formula & case & theory & r(H–N) for the bond made in the reaction [Å] & H-N Mayer bond order (bond formed by the reaction) \\
\hline
product complex of the gas-phase protolysis Ru(Me-amd)2(CO)2 + H2O2 → Ru(Me-amd)(OOH)(CO)2 + HMe-amd & singlet; HMe-amd: N,N'-dimethylacetamidine, Me-amd: N,N'-dimethylacetamidinate & ωB97X-D3(BJ) & 1.04 & 0.86 \\